Simulation summary

compound; space group; system; theory; ionization potential (IP) [eV]
tetragonal Cs₂AgCl₇; I4/mmm; (0 1 0) surface, 15.1 Å film; PBEsol; 6.85
Sr2Ta2O7; C2/m; (110) surface, 5.6 Å film; vdW-DF3-opt1; 6.53
tetragonal RbK₂NbO₄; I4̄2m; (1 0 0) surface, 5.9 Å film; HISS; 6.05
monoclinic Ag₂HgGeSe₃Te; Cm; (0 1 0) surface, 4.2 Å film; LDA; 5.74